Simulation summary

TaSeS (space group R3m)
functional: r2SCAN+rVV10
density of states at the Fermi level: 0.52 per eV per atom

C3H6O2 (space group P2_1/c)
functional: r2SCAN+rVV10
E above hull: 90 meV/atom
cohesive energy: 4.44 eV per atom
mass density: 1.36 g/cm3

Ca2Mg3Pt2Sn (space group Cm)
functional: r2SCAN
avg. Bader charge (Ca): 1.36 e
avg. Bader charge (Mg): 1.25 e
avg. Bader charge (Pt): -2.92 e
avg. Bader charge (Sn): -0.63 e

AsCoSc2 (space group P2_1/m)
functional: r2SCAN
number of electrons in occupied 4p states per As atom: 4.1
mean energy of the filled arsenic 4p states measured from the Fermi level: -3.87 eV

HoNi2Si2 (space group I4/mmm)
functional: r2SCAN
interband imaginary permittivity ε″ at 3 eV: 9.8
interband imaginary permittivity ε″ at 5 eV: 7.9

Mn2Na10O9 (space group P-1)
functional: r2SCAN+U
net magnetization: 0.23 T

ScMgZr2 (space group P4/mmm)
functional: r2SCAN
shortest Mg–Mg bond length: 3.17 angstrom
shortest Sc–Sc bond length: 3.17 angstrom
shortest Zr–Zr bond length: 3.17 angstrom

Bi2Cs5Cu (space group R-3m)
functional: HSE06
theoretical E_g (direct): 1.54 eV
theoretical E_gap with SO coupling: 0.88 eV
theoretical minimum direct band gap with spin-orbit coupling: 1.17 eV

F6PbSn (space group R-3)
functional: r2SCAN
m_e* (DOS): 0.70 mₑ
N_c at 300 K: 1.5e+19 cm⁻³
energy difference between the first and second conduction bands: 2.46 eV
effective mass of holes: 2.6 mₑ
density-of-states mass m_d* for holes: 7.1 mₑ
effective density of states in the valence band at 300 K: 4.7e+20 cm⁻³

garnet-type Ge3O12Sc2Sr3
functional: r2SCAN
mean atomic volume: 13 Å^3/atom

Ga2MnS4 (space group I-4)
functional: r2SCAN
mean Mn spin moment together with the spin it induces in its surroundings: 5 μ_B

HfNb6Ta (space group Amm2)
functional: r2SCAN
number of electrons in occupied 5d states per Hf atom: 2.9
mean energy of the filled hafnium 5d states measured from the Fermi level: -1.70 eV
number of electrons in occupied 5d states per Ta atom: 3.9
mean energy of the filled tantalum 5d states measured from the Fermi level: -1.63 eV
number of electrons in occupied 4d states per Nb atom: 4.3
mean energy of the filled niobium 4d states measured from the Fermi level: -1.64 eV

Cl6CuInRb (space group C2)
functional: r2SCAN+rVV10
d_NN(Cu–Cl): 2.29 angstrom
d_NN(In–Cl): 2.45 angstrom
d_NN(Rb–Cl): 3.21 angstrom

Ge2RhRuY (space group I-4m2)
functional: r2SCAN
heat of formation: -0.9 eV per atom

AlGe (space group Cmc2_1)
functional: r2SCAN
⟨ε_2^inter⟩ (800–2500 nm): 3.3

BiNa2S4Sb (space group P2/m)
functional: r2SCAN
avg. Bader charge (Na): 0.86 e
avg. Bader charge (Bi): 1.39 e
avg. Bader charge (Sb): 1.30 e
avg. Bader charge (S): -1.10 e